Task: estimate the PET-OMat-S (machine-learned potential) result for Ta4V2C3N3 [P3m1].
Answer: elastic constant C44 135.4 GPa, Poisson's ratio (Hill average) 0.264, longitudinal speed of sound in a polycrystal 6.792 km/s, transverse speed of sound in a polycrystal 3.846 km/s and elastic Debye temperature 581.6 K

Q: What does LDA give for AlCo3 [Pm-3m] (+1.5% biaxial strain in the (001) plane)?
A: The magnetic moment is 0.9 μB/atom.

Task: estimate the GAM result for Ta4VW [Pmma].
Answer: density of states within about 0.4 eV of the Fermi level 1.244 states/eV per atom and energy relative to the Pmmm order -0.710 meV/atom

Task: estimate the HSE06+D3 result for PtS2 [R-3m] (under 6 GPa pressure).
Answer: change in volume -10.94 %

Q: What does LAK give for Pb2SiGe2 [Cm]?
A: The calculated band gap is 0.0 eV.

Q: What does PBEsol give for Al3Nb4 [I4/mmm]?
A: The volume is 17 Å³/atom.

Task: estimate the MVS result for UAsTe [P4/nmm].
Answer: density of states within about 0.2 eV of the Fermi level 0.884 states/eV per atom, spin polarisation near the Fermi level 80.47 % and largest spin moment on one atom 2.319 μB
Experimentally, UAsTe (I4/mmm) has an ordered moment of 1.29 μB (for U, neutron diffraction).

Q: What does r2SCAN give for BaAg2SnSe2Te2 [Fmm2]?
A: The formation energy is -0.7 eV/atom.

Q: What does vdW-DF3-opt1 give for AuAlS2 [I-42d]?
A: The formation energy is -0.7 eV/atom.

Task: estimate the r2SCAN result for Sn2Co3 [P4/mmm].
Answer: volume 15 Å³/atom

Q: What does HSE06+D3(BJ) give for VS3 [Cmcm] (lattice fixed to that of NbS3)?
A: The largest spin moment on one atom is 1.182 μB.

Q: What does r2SCAN give for Cu4IrTa [F-43m]?
A: The Poisson's ratio (Hill average) is 0.316, the longitudinal speed of sound in a polycrystal is 5.142 km/s, the transverse speed of sound in a polycrystal is 2.669 km/s and the elastic Debye temperature is 382.6 K.

Task: estimate the PBEsol result for SnAlLaCa [Amm2].
Answer: transverse speed of sound in a polycrystal 2.466 km/s and elastic Debye temperature 265.3 K

Q: What does HSE06 give for Au2Nb [P6/mmm]?
A: The density of states within about 0.2 eV of the Fermi level is 0.207 states/eV per atom and the mean Fermi velocity is 8.692 10⁵ m/s.

Q: What does mBEEF give for IrCo3TaTi [R3m] (remark: doubtful: it includes the strain energy of another functional's geometry)?
A: The formation energy is -0.4 eV/atom.

Q: What does MACE-MPA-0 (machine-learned potential) give for CdBeSi2As4 [I-4]?
A: The volume is 22 Å³/atom.